1. TiW3 (P4/mmm): r2SCAN high-frequency edge of the phonon DOS 305 1/cm, mean phonon frequency 177 1/cm, θ_D (from mean phonon frequency) 340 K, width of the largest phonon bandgap 0 1/cm, zero-point vibrational energy 32.9 meV per atom, isochoric specific heat capacity (298 K) 0.156 kJ/(kg K)
2. Al2Sb2Sr (R-3m): r2SCAN+rVV10 (remark: may be too low, without LO-TO splitting) high-frequency edge of the phonon DOS 411 1/cm
3. pyrochlore erbium dititanate: r2SCAN high-frequency edge of the phonon DOS 825 1/cm, mean phonon frequency 341 1/cm, θ_D (from mean phonon frequency) 655 K, width of the largest phonon bandgap 93 1/cm, zero-point vibrational energy 63.5 meV per atom, isochoric specific heat capacity (298 K) 0.393 kJ/(kg K)
4. CuF6Zn2 (P21/c): r2SCAN high-frequency edge of the phonon DOS 539 1/cm, frequency of the highest longitudinal optical (LO) mode at the Γ point 539 1/cm, mean phonon frequency 258 1/cm, θ_D (from mean phonon frequency) 496 K, width of the largest phonon bandgap 0 1/cm, zero-point vibrational energy 48.0 meV per atom
5. Zn4MnTe5 (I-4): r2SCAN+rVV10 high-frequency edge of the phonon DOS 210 1/cm, frequency of the highest longitudinal optical (LO) mode at the Γ point 210 1/cm, mean phonon frequency 128 1/cm, θ_D (from mean phonon frequency) 246 K, width of the largest phonon bandgap 24 1/cm, zero-point vibrational energy 23.8 meV per atom
6. CdGaNO (Pca21): r2SCAN high-frequency edge of the phonon DOS 704 1/cm, frequency of the highest longitudinal optical (LO) mode at the Γ point 704 1/cm, mean phonon frequency 336 1/cm, θ_D (from mean phonon frequency) 644 K, width of the largest phonon bandgap 45 1/cm, zero-point vibrational energy 62.5 meV per atom
7. Mn2Ta2O7 (C2/m): r2SCAN+U high-frequency edge of the phonon DOS 984 1/cm, frequency of the highest longitudinal optical (LO) mode at the Γ point 984 1/cm, mean phonon frequency 341 1/cm, θ_D (from mean phonon frequency) 653 K, width of the largest phonon bandgap 130 1/cm, zero-point vibrational energy 63.3 meV per atom
8. olivine lithium cobalt arsenate: r2SCAN+U high-frequency edge of the phonon DOS 899 1/cm, frequency of the highest longitudinal optical (LO) mode at the Γ point 899 1/cm, mean phonon frequency 381 1/cm, θ_D (from mean phonon frequency) 731 K, width of the largest phonon bandgap 198 1/cm, zero-point vibrational energy 70.9 meV per atom
9. Ag3F12Sb (P-1): r2SCAN (remark: may be too low, without LO-TO splitting) high-frequency edge of the phonon DOS 676 1/cm
10. BiCoTi (F-43m): r2SCAN high-frequency edge of the phonon DOS 299 1/cm, frequency of the highest longitudinal optical (LO) mode at the Γ point 299 1/cm, mean phonon frequency 183 1/cm, θ_D (from mean phonon frequency) 351 K, width of the largest phonon bandgap 55 1/cm, zero-point vibrational energy 34.1 meV per atom
11. Cr2O6Sr3 (I4/mmm): r2SCAN+U (remark: may be too low, without LO-TO splitting) high-frequency edge of the phonon DOS 688 1/cm
12. S2Se2VW (P-6m2): r2SCAN+rVV10 (remark: may be too low, without LO-TO splitting) high-frequency edge of the phonon DOS 427 1/cm
13. CrS8V4 (P63/mmc): r2SCAN (remark: may be too low, without LO-TO splitting) high-frequency edge of the phonon DOS 442 1/cm
14. AgAsO2 (C2): r2SCAN high-frequency edge of the phonon DOS 814 1/cm, frequency of the highest longitudinal optical (LO) mode at the Γ point 810 1/cm, mean phonon frequency 292 1/cm, θ_D (from mean phonon frequency) 561 K, width of the largest phonon bandgap 44 1/cm, zero-point vibrational energy 54.4 meV per atom
15. Li8O6Pu (R-3): r2SCAN high-frequency edge of the phonon DOS 741 1/cm, frequency of the highest longitudinal optical (LO) mode at the Γ point 720 1/cm, mean phonon frequency 383 1/cm, θ_D (from mean phonon frequency) 735 K, width of the largest phonon bandgap 39 1/cm, zero-point vibrational energy 71.2 meV per atom
16. HfZr3O8 (P-1): r2SCAN high-frequency edge of the phonon DOS 804 1/cm, frequency of the highest longitudinal optical (LO) mode at the Γ point 804 1/cm, mean phonon frequency 373 1/cm, θ_D (from mean phonon frequency) 716 K, width of the largest phonon bandgap 0 1/cm, zero-point vibrational energy 69.4 meV per atom
17. C2H6N4O (P21/c): r2SCAN+rVV10 high-frequency edge of the phonon DOS 3608 1/cm, frequency of the highest longitudinal optical (LO) mode at the Γ point 3608 1/cm, mean phonon frequency 1166 1/cm, θ_D (from mean phonon frequency) 2236 K, width of the largest phonon bandgap 868 1/cm, zero-point vibrational energy 216.8 meV per atom
18. O8SrTi4 (P-1): r2SCAN+U high-frequency edge of the phonon DOS 740 1/cm, frequency of the highest longitudinal optical (LO) mode at the Γ point 740 1/cm, mean phonon frequency 369 1/cm, θ_D (from mean phonon frequency) 708 K, width of the largest phonon bandgap 0 1/cm, zero-point vibrational energy 68.6 meV per atom
19. yttrium monoaluminate (YAlO3) (R-3c): r2SCAN high-frequency edge of the phonon DOS 790 1/cm, frequency of the highest longitudinal optical (LO) mode at the Γ point 790 1/cm, mean phonon frequency 401 1/cm, θ_D (from mean phonon frequency) 769 K, width of the largest phonon bandgap 0 1/cm, zero-point vibrational energy 74.6 meV per atom
20. LaAl3(BO3)4 (R32): r2SCAN high-frequency edge of the phonon DOS 1472 1/cm, frequency of the highest longitudinal optical (LO) mode at the Γ point 1472 1/cm, mean phonon frequency 575 1/cm, θ_D (from mean phonon frequency) 1104 K, width of the largest phonon bandgap 157 1/cm, zero-point vibrational energy 107.0 meV per atom
21. CrGaO6Sb (P42nm): r2SCAN+U high-frequency edge of the phonon DOS 794 1/cm, mean phonon frequency 408 1/cm, θ_D (from mean phonon frequency) 783 K, width of the largest phonon bandgap 0 1/cm, zero-point vibrational energy 75.9 meV per atom, isochoric specific heat capacity (298 K) 0.475 kJ/(kg K)
22. Ag3BiF8 (P2): r2SCAN (remark: has imaginary modes; may be too low, without LO-TO splitting) high-frequency edge of the phonon DOS 439 1/cm
23. BaCoMnO5Y (Cm): r2SCAN+U (remark: may be too low, without LO-TO splitting) high-frequency edge of the phonon DOS 542 1/cm
24. MgTiIn2 (P4/mmm): r2SCAN high-frequency edge of the phonon DOS 255 1/cm, mean phonon frequency 155 1/cm, θ_D (from mean phonon frequency) 297 K, width of the largest phonon bandgap 0 1/cm, zero-point vibrational energy 28.8 meV per atom, isochoric specific heat capacity (298 K) 0.314 kJ/(kg K)